First-principles data

An In atom (bonded to 4 O; to 5 O without the defect; 2.10 Å from the defect) at an O vacancy holding one H (charge +1; as H on metal; the missing O was bonded to 1 In, 1 Ga and 1 Zn; nearest metals In at 2.1 Å, Zn at 2.4 Å, Ga at 3.3 Å, In at 3.5 Å and Zn at 3.7 Å) in low-density non-crystalline InGaZnO4 (mass density 5.24 g/cm³) was studied in LAK on r2SCAN geometries (remark: such values missed their lab check, which had only other elements; a learned potential made the glass; includes a lasting rearrangement of the glass), where its quadrupole coupling constant C_Q of ¹¹⁵In equals -252 MHz.